Formula, Space group, Functional, Calculated electronic band gap [eV]
Sr2IrRuFe2Pb4, C222, HSEsol, 0.00